{"compound": "Ru₃HfN₄", "space_group": "#221", "method": "r²SCAN+D3(BJ)", "E_form [eV per atom]": -0.07}
{"compound": "TiSi2-type Al₂Ru", "system": "+1% biaxial strain parallel to (100)", "method": "MACE-MPA-0 (machine-learned potential)", "ΔE vs. the undeformed cell [meV atom⁻¹]": 3.162, "mean in-plane stress (negative in compression) [GPa]": 3.583}
{"compound": "CoPtO₂ delafossite", "method": "DFT-LDA", "D(E) averaged from about 0.2 eV below to about 0.2 eV above E_F [states/eV per atom]": 0.160, "average Fermi velocity [10⁵ m/s]": 6.627}
{"compound": "InAu₄Lu", "space_group": "#65", "method": "BLYP", "cell volume per atom [Å3/atom]": 21.0}